Computed values

HSE06+D3(BJ) predicts that Hf3S2Se3Te (P3m1) has a calculated band gap of 0.00 eV.
HSE06 gives VNbMo4 (P-3m1) a calculated band gap of 0.00 eV.
B3PW91 gives Pb2GeSiO8 (C2/m) (on the lattice of Sn2GeSiO8) (remark: doubtful: a control may not isolate what it is meant to, or may not be quite as described) a calculated band gap of 2.73 eV.
PBEsol gives ordered MgZr0.5Ti0.5 (P4mm) a calculated band gap of 0.00 eV.
When MgSe (F-43m) is measured, the band gap is 4.05 eV (zinc blende, 300 K). HSE06 predicts that B3 MgSe has a calculated band gap of 3.65 eV.
In the lab, InSb (F-43m) shows a band gap of 0.17 eV (sphalerite, 300 K, direct). HISS predicts that zinc-blende InSb (F-43m) has a calculated band gap of 0.70 eV.
WC gives Sr5AsP7 (Cm) a calculated band gap of 0.93 eV.
HSE06 predicts that RbCaSbCl6 (P312) has a calculated band gap of 4.45 eV.